- RbGe2SiP3 (Pmc21): r2SCAN+rVV10 shifted to the HSE06 gap long-wavelength refractive index 2.80, high-frequency relative permittivity 7.86, optical constant n at 589 nm 3.16, static electronic birefringence 0.286, Δn(589 nm) 0.404, absorption threshold for vertical transitions at α = 1 μm⁻¹ 2.20 eV
- Ta2AgAl3 (P63/mmc): r2SCAN EFG tensor eigenvalue V_zz for Ta -14.8 ×10²¹ V/m², EFG asymmetry (Ta) 0.00, absolute value of the nuclear quadrupole coupling constant of tantalum 1138 MHz, maximum tantalum nuclear quadrupole resonance (NQR) frequency 244 MHz, EFG tensor eigenvalue V_zz for Ag 5.29 ×10²¹ V/m², EFG asymmetry (Ag) 0.00
- Y3Rh8In (R3m): r2SCAN C11 261 GPa, C12 130 GPa, C13 116 GPa, C33 272 GPa, C44 54.1 GPa, C14 -9.4 GPa
- Ca2ReN3 (C2/c): r2SCAN average Bader volume per Ca atom 12.2 Å^3, average Bader volume per Re atom 14.0 Å^3, average Bader volume per N atom 15.3 Å^3
- CaFeO3 (Imma): r2SCAN+U DOS(E_F) 0.11 per eV per atom
- TlPt3O4 (Fm-3m): r2SCAN electron DOS effective mass 2.7 m₀, effective DOS N_c (T = 300 K) 1.1e+20 cm⁻³, splitting between the lowest and second-lowest conduction bands 0.01 eV, hole effective mass m_h* 1.6 m₀, m*_DOS,h 4.2 m₀, VB effective density of states at 300 K 2.2e+20 cm⁻³
- C32H26N2O2S4 (P-1): r2SCAN+rVV10 shifted to the HSE06 gap calculated absorption threshold measured from the band-gap energy 0.01 eV, absorption threshold for vertical transitions at α = 10 μm⁻¹ 2.22 eV, direct-transition absorption coefficient α(589 nm) 0.00 per μm, maximum theoretical PV efficiency for a 0.5-micrometer-thick absorber (direct absorption only) 18.1 %
- Mg5ZrZn6 (Cmmm): r2SCAN number of electrons in occupied 4d states per Zr atom 4.1, centroid of the occupied Zr 4d PDOS (E_F = 0) -1.81 eV, number of electrons in occupied 3d states per Zn atom 10, centroid of the occupied Zn 3d PDOS (E_F = 0) -7.57 eV
- AgZr2F11 (Ibam): r2SCAN shifted to the HSE06 gap long-wavelength refractive index 1.65, high-frequency relative permittivity 2.71, optical constant n at 589 nm 1.70, static electronic birefringence 0.260, Δn(589 nm) 0.315, reciprocal dispersive power 14
- pyroxene-type BiGaO3: r2SCAN EFG tensor eigenvalue V_zz for Bi -45.2 ×10²¹ V/m², EFG asymmetry (Bi) 0.10, absolute value of the nuclear quadrupole coupling constant of bismuth 461 MHz, maximum bismuth nuclear quadrupole resonance (NQR) frequency 76.8 MHz, EFG tensor eigenvalue V_zz for Ga -3.87 ×10²¹ V/m², EFG asymmetry (Ga) 0.40
- Sr2Ni(PO4)2 (P21/c): r2SCAN+U Curie–Weiss temperature -1.6 K
- Bi2Cu2Al2S3Cl8 (P63/m): r2SCAN+rVV10 B_0 28 GPa
- Cs2Pd3(P2O7)2 (Cmc21): r2SCAN average electron effective mass 11.00 m₀
- Mn3Sn2 (Pnma): r2SCAN Fermi-level DOS projected onto Mn 3d orbitals (per eV per Mn atom) 0.69, Fermi-level DOS projected onto Sn 5s orbitals (per eV per Sn atom) 0.044, Fermi-level DOS projected onto Sn 5p orbitals (per eV per Sn atom) 0.24
- Sc2PtGa8 (P4/mmm): r2SCAN number of electrons in occupied 4p states per Ga atom 2.1, centroid of the occupied Ga 4p PDOS (E_F = 0) -4.08 eV
- Y2Al2Ge3 (C2/m): r2SCAN ⟨ε_2^inter⟩ (800–2500 nm) 21
- Sr2FeZrO6 (Fm-3m): r2SCAN mean Fe spin moment together with the spin it induces in its surroundings 3.97 Bohr magnetons
- wurtzite-derived CdGeN2: r2SCAN B_0 163 GPa
- MnSn4 (I4/mmm): r2SCAN absolute local spin moment on Mn including SOC 3.74 Bohr magnetons, net μ_spin (SOC) 3.45 μB per formula unit
- Sb2S3 (P21/m): GW (G0W0@r2SCAN) calculated E_gap 1.4 eV [experiment: Sb2S3 (orthorhombic, Pnma): band gap 1.72 eV (298 K, direct)]
- C21H16FN (P-1): r2SCAN+rVV10 hole mass 13° off the ab-plane normal 3.6 m₀, hole effective mass along the b axis 7.6 m₀
- Er2Al3Si2 (C2/m): r2SCAN ⟨ε_2^inter⟩ (800–2500 nm) 32
- HfNi5Si (P4/mmm): r2SCAN DOS(E_F) 0.24 per eV per atom
- Ni3Te4Se2 (C2/m): r2SCAN unscreened Drude ħω_p 3.78 eV, minimum unscreened ħω_p over polarizations 3.15 eV, position of the lowest plasmon resonance 18.94 eV, plasmonic quality factor −ε_1/ε_2 at 633 nm 0.39, percentage of solar radiation absorbed by an opaque slab 37 %, visible light transmittance of a 10 nm film 23 %
- Y5BiSe5 (C2/m): r2SCAN+rVV10 Drude plasma energy ħΩ_p 3.47 eV, root-mean-square Fermi velocity 6.44 ×10⁵ m/s, figure of merit ρ_0λ 27.2 ×10⁻¹⁶ Ω m², smallest principal plasma frequency 2.99 eV, maximum Drude plasma frequency 3.83 eV, ρλ product along the best axis 22.8 ×10⁻¹⁶ Ω m²
- HfNi4Pd (F-43m): r2SCAN volume-normalised absorption cross-section of a small spherical particle in water over 400–700 nm 17 μm²/μm³, volume-normalised absorption cross-section of a small spherical particle in water over 700–1350 nm 3.4 μm²/μm³
- C19H15F3N2 (P-1): r2SCAN+rVV10 shifted to the HSE06 gap long-wavelength refractive index 1.78, high-frequency relative permittivity 3.16, optical constant n at 589 nm 1.84, static electronic birefringence 0.162, Δn(589 nm) 0.202, reciprocal dispersive power 14
- PaOI (R-3m): r2SCAN+rVV10 V/N 25 Å3/atom
- Na2AgPaS4 (P2/m): r2SCAN closest Pa–S contact distance 2.57 Å, closest Ag–S contact distance 2.70 Å, closest Na–S contact distance 2.79 Å
- RbWF6 (P-1): r2SCAN+U VB effective density of states at 300 K 8.6e+20 cm⁻³
- CsRu(PO4)2 (P-3): r2SCAN electron DOS effective mass 6.9 m₀, effective DOS N_c (T = 300 K) 4.6e+20 cm⁻³, separation between the lowest conduction band and the next one of the same spin 0.16 eV, hole effective mass m_h* 5.4 m₀, m*_DOS,h 5.5 m₀, VB effective density of states at 300 K 3.2e+20 cm⁻³
- Nb2RuB2 (P4/mbm): r2SCAN shortest B–B bond length 1.88 Å, closest Ru–B contact distance 2.36 Å, closest Nb–B contact distance 2.45 Å